DFT-PBEsol predicts that Au2InSn in P4mm (at 4 GPa) has a calculated VBM–CBM gap of 0.00 eV.
mBJ predicts that ordered AlP0.25As0.75 in Amm2, no. 38 has a reciprocal of the direction-averaged inverse hole effective mass of 0.329 m₀.
DFT (LDA) gives PdAuSn8 in C222 (+1.5% uniaxial strain along [010]) a calculated VBM–CBM gap of 0.00 eV.
PW91 gives SnSi2Se6 in C2, no. 5 (remark: doubtful: it includes the strain energy of another functional's geometry) a formation energy from the elements of -0.30 eV/atom.
DFT-PBE gives Ag5CuSn2 intermetallic in Pmm2, no. 25 (under uniaxial strain of -4.5% in the [100] direction, other dimensions fixed) an electronic DOS in a window of about ±0.2 eV centered on the Fermi energy of 0.275 states/eV per atom.
DFT-r2SCAN predicts that rock-salt InSb (under biaxial strain of +1% in the (001) plane) has a lowest Γ-point phonon frequency excluding acoustic modes (imaginary reported as negative) of 88.47 cm-1.
DFT-HSE06 gives HfTiCl8 in P2 a calculated VBM–CBM gap of 3.66 eV.
PBEsol+D3 predicts that ordered GaSe0.75S0.25 in P3m1, no. 156 has a calculated VBM–CBM gap of 0.89 eV.